HSEsol gives ScInW2N6 in Pm, no. 6 (remark: doubtful: it includes the strain energy of another functional's geometry) a ScWN3–InWN3 mixing energy (P21/m endmembers as reference) of 17.49 meV atom⁻¹. SevenNet-0 (machine-learned potential) predicts that NiZnGa in P4_2/mmc, no. 131 has a B_0 of 111 GPa. PBEsol predicts that GaAl3AsSb3 in P3m1, no. 156 (+1.2% strain applied along the [0001] axis) has a cell volume per atom of 27.9 Å³/atom. PBEsol predicts that Ti2C in Fd-3m, no. 227 has an enthalpy of formation of -0.73 eV/atom. SevenNet-l3i5 (machine-learned potential) gives Ba3GaO in Pm-3m, no. 221 a max. Γ phonon freq. (computed cell) of 231.3 cm⁻¹. PET-OMAD-S (machine-learned potential) gives MgBeSn2P4 in I-4, no. 82 a lowest q = 0 optical phonon frequency ν_opt (minus sign if imaginary) of 86.49 cm⁻¹. CHGNet 0.3.0+D3(BJ) (machine-learned potential) gives Rb4HClBr2 in P2/m, no. 10 a cell volume per atom of 36.9 Å³/atom. MACE-MPA-0 (machine-learned potential) predicts that Sc4SnB2Se in P-6m2, no. 187 has a VRH shear modulus G of 36.50 GPa, a Young's modulus E in the Hill approximation of 93.63 GPa, an elastic modulus C11 of 104.0 GPa, an elastic modulus C12 of 58.54 GPa, an elastic modulus C13 of 42.02 GPa and an elastic modulus C33 of 157.9 GPa. PBEsol gives SnCuP in P-62m, no. 189 a theoretical bandgap of 0.00 eV. PET-OMat-S (machine-learned potential) gives Cu2SiO4 in I-42d, no. 122 ((001) biaxial strain, ε = -0.8%) a lowest q = 0 optical phonon frequency ν_opt (minus sign if imaginary) of 63.38 cm⁻¹. HSE06 predicts that ordered In0.5Ga0.5Se in P-1, no. 2 has a theoretical bandgap of 1.07 eV. r²SCAN predicts that WSi2C3 in Imm2, no. 44 (-0.75% strain applied along the [001] axis) has a cell volume per atom of 11.2 Å³/atom. PBEsol predicts that Sn4PbS2Se3 in Imm2, no. 44 (external pressure of 3 GPa) has a lowest q = 0 optical phonon frequency ν_opt (minus sign if imaginary) of 13.43 cm⁻¹. PBEsol gives CaMgIn4O8 in Pm a Debye temperature derived from elastic moduli of 335.9 K. GW (G₀W₀@HSE06) gives HfSnS4 in P3m1, no. 156 ((0001) biaxial strain, ε = +0.75%) a theoretical bandgap of 2.34 eV. PBEsol predicts that MgRuO4 in P2/c, no. 13 has a Debye temperature derived from elastic moduli of 560.0 K. HSE06 gives TlCdRhF6 in P312, no. 149 (remark: without LO-TO splitting) a top zone-centre optical mode of 519 cm⁻¹. r²SCAN predicts that CsLaLuF7 in Amm2, no. 38 (remark: doubtful) has a direction-averaged hole mass m_h (harmonic mean) of 7.847 m_e. LDA gives Cd3ZnS3Te in Pm a lowest q = 0 optical phonon frequency ν_opt (minus sign if imaginary) of 38.86 cm⁻¹. PBEsol predicts that Ag3In in I4/mmm, no. 139 has an average DOS within approximately ±0.2 eV of the Fermi level of 0.291 states/eV per atom, a Fermi-surface average of v_F of 12.66 10⁵ m/s, a polarization-averaged intraband plasma energy of 8.643 eV, an unscreened plasma energy in the basal plane of 8.662 eV, a Drude plasma energy ħω_p along the c axis of 8.603 eV and a direction-averaged resistivity scaling figure of merit (ρ_0λ) of 8.828 10⁻¹⁶ Ω m². PET-OMAD-S (machine-learned potential) predicts that CGe2Si2 in Imm2, no. 44 has a VRH shear modulus G of 57.55 GPa, a Young's modulus E in the Hill approximation of 146.4 GPa, a Hill-averaged Poisson ratio of 0.272, an empirical Vickers hardness estimate of 8.689 GPa, a longitudinal acoustic velocity (polycrystalline average) of 6.577 km/s and a speed of sound (shear waves, polycrystal) of 3.682 km/s. optB88-vdW predicts that AuPd4 in I4/mmm has a lowest q = 0 optical phonon frequency ν_opt (minus sign if imaginary) of 93.64 cm⁻¹. MACE-MPA-0+D3(BJ) (machine-learned potential) predicts that InSb3STe5 in Pm, no. 6 has a lowest q = 0 optical phonon frequency ν_opt (minus sign if imaginary) of 38.17 cm⁻¹. HSE06 gives BeZn3S4 in P-43m, no. 215 a theoretical minimum direct energy gap of 4.035 eV and a direction-averaged hole mass m_h (harmonic mean) of 0.459 m_e.